First-principles data

Compound; Space group; Case; Theory; Remark; Result
Nb; Im-3m; Zr substituting for Nb, 1 in 32; DFT (PBE); -; substitution energy 0.3 eV
cesium potassium bismuth oxide (CsKBi2O6); Fm-3m, no. 225; -; MACE-MPA-0 (machine-learned potential); -; "shear modulus (Hill average) 45.04 GPa; Young's modulus (Hill average) 110.6 GPa; highest zone-centre vibration of the computed cell 531.0 cm⁻¹; Poisson's ratio (Hill average) 0.228; longitudinal speed of sound in a polycrystal 4.345 km/s; transverse speed of sound in a polycrystal 2.579 km/s"
TiTaRe2; Fm-3m; (110) surface, 6.7 Å film; DFT (PBE); -; work function 4.7 eV
ZrVF6; I4/mmm; neutral F interstitial, 32-atom cell; DFT (PBEsol); doubtful; "net spin moment of the cell 0.420 μB; largest spin moment on one atom 2.019 μB"
magnesium beryllium oxide (MgBe3O4); Cm, no. 8; neutral vacant beryllium site (site 3 of 3), periodic cell with 32 atoms; DFT (PBE); -; "mean outward shift of the defect site's first shell of neighbours 0.206 Å; largest shift of a host atom 0.322 Å"
scandium indium nitride (Sc2InN3); I4/mmm, no. 139; neutral vacant scandium site, 30-atom supercell, elemental reference states; DFT (PBE); -; defect formation energy 8.8 eV
Li2BrCl; P4/mmm; -; DFT (r2SCAN); -; static permittivity 39
Ni2AuIn2; P3m1; (11-20) surface, 6.4 Å film; DFT (PBE); doubtful: it includes the strain energy of another functional's geometry; surface energy 1.1 J/m²